Calculated properties

Within hybrid DFT (HSE06), an In dangling bond with two As and one O back bonds near the interface between HfO2 and In-terminated InAs(001) (0.2 Å into InAs from interface 1 (cation-terminated top (001) face of InAs, in contact with HfO2)) (remark: one site in one model; one charge is only metastable; this method failed its lab check on Si and SiC) is found to have a defect transition level (+1/0) above E_V of InAs of 1.01 eV, a defect transition level (+1/-1) above E_V of InAs of 1.00 eV and a defect transition level (0/-1) above E_V of InAs of 0.99 eV.
Within DFT (r2SCAN), In on As's site near the interface of Al2O3 on In-terminated InAs(001) (5.1 Å into the InAs from interface 1, the upper cation-terminated (001) face of InAs against Al2O3, at a site bonded to 4 In) (remark: one site in one model; one charge is only metastable; the same calculation in HSE06 missed its lab check) is found to have a defect transition level (-1/-2) above E_V of InAs of 0.71 eV.